DFT results

Formula, Space group, Method, Result
AuScSe2, No. 166, r²SCAN+rVV10, density ρ 6.49 g/cm^3; energy relative to competing phases 106 meV/atom; atomisation energy per atom 4.51 eV atom⁻¹
Rb2K2RuO4, No. 12, DFT (r2SCAN), heat of formation -1.38 eV atom⁻¹